Task: estimate the r²SCAN molecular dynamics result for one impact of a neutral 15 eV Ar atom on reconstructed variant of F-bearing amorphous Al₂O₃ (0° incidence, line of flight 1.32 Å from F located 0.7 Å above the top and 1.45 Å from Al located 0.5 Å under the top, surface temperature 0 K) (remark: one trajectory, not a mean; a learned potential made the glass).
Answer: kinetic energy of the retained atoms at the end of the 253 fs run 3.75 eV, potential-energy increase ΔEp in the final frame, at 253 fs 4.55 eV and energy lost to the surrounding solid (modeled as damping) by the end of the simulation at 253 fs 4.18 eV

Task: estimate the transition-state theory on rev-vdW-DF2//r²SCAN+rVV10 result for the reaction O-Mn(EtCp)* + H2O → O-Mn(OH)* + EtCpH (co-reactant's ligand exchange; following O-H* + Mn(EtCp)2 → O-Mn(EtCp)* + EtCpH; the grafted Mn is bonded to one O and one OH of the surface) on α-cristobalite SiO₂(101) terminated by 4.9 non-geminal single silanol groups per nm² (1.63 nm² surface cell) (remark: r2SCAN+rVV10 missed its lab check on barriers; the products lie above the transition state).
Answer: base-10 logarithm of the per-site rate (s⁻¹, per free site) of barrier crossing from the gas at 1 Torr and 100 °C 3.1, base-10 logarithm of the per-site rate (s⁻¹, per free site) of barrier crossing from the gas at 1 Torr and 200 °C 2.8, base-10 logarithm of the per-site rate (s⁻¹, per free site) of barrier crossing from the gas at 1 Torr and 300 °C 2.6, base-10 logarithm of the per-site rate (s⁻¹, per free site) of barrier crossing from the gas at 1 Torr and 400 °C 2.5, log10[k(100 °C)/s⁻¹], starting from the adsorbed state 5.9 and log10[k(200 °C)/s⁻¹], starting from the adsorbed state 7.2

Q: What does HSE06//r²SCAN+rVV10 give for the removal of one surface atom as CBr(g) on diamond(100)-(2×1), with one H on each dimer atom, after replacing 7.9 H per nm² by Br (1.01 nm² surface cell) (remark: not checked against measurements; an upper bound)?
A: The energy required for removal at the least strongly held site found, any ligands being taken from the surface is 9.11 eV.

Task: estimate the r²SCAN with HSE06 band edges result for boron on the indium site (B_In) in InAl₃P₄ (P-43m) (ordered alloy, under the most favorable growth conditions for the defect, Δμ_B = -0.26 eV and Δμ_In = -0.05 eV relative to the elemental phases) (remark: not checked against measurements).
Answer: formation energy at the VBM for charge state +2 2.16 eV, formation energy at the VBM for charge state 0 1.50 eV and formation energy (EF = Eg/2) 1.50 eV

Q: What does HSE06 on r²SCAN geometries give for an In atom (neighbours O at 2.05, 2.06, 2.19 and 2.45 Å; H at 1.83 Å; nearest metal In at 3.12 Å; 1.83 Å from the defect) at an O vacancy holding one H (charge +1; as H on metal; the missing O was bonded to 4 In; nearest metals In at 2.0 Å, In at 2.3 Å, In at 2.4 Å, In at 2.8 Å and In at 4.0 Å) in amorphous In₂O₃ (remark: such values missed their lab check, which had only other elements; a learned potential made the glass)?
A: The ¹¹⁵In quadrupolar coupling constant C_Q is -294 MHz and the electric field gradient asymmetry parameter is 0.42.

Q: What does r²SCAN+rVV10 give for an individual Fe atom on the (10-10) surface of Ru (remark: this method missed its lab check on barriers; the search for paths was incomplete; the slab's magnetism may be an artefact)?
A: The ΔE_hop, second easiest direction is 1.213 eV.

Q: What does r2SCAN give for Y on Ti's site in amorphous TiB2 (mean over sites) (remark: not checked against measurements; a learned potential made the glass; some hops end in hardly any well; sites were chosen for an easy hop of the host's atom)?
A: The activation barrier for a jump into an adjacent vacant Ti site is 1.07 eV.

Q: What does r2SCAN give for an isolated 5.08 nm thick (110) slab of IrAl (Pm-3m) (number of atomic layers N = 24) (remark: not checked against measurements)?
A: The formation energy per atom relative to the parent bulk crystal at 0 K is 0.065 eV/atom and the (E − E_bulk)/A at 0 K (A the nominal surface area) is 1.97 J m⁻².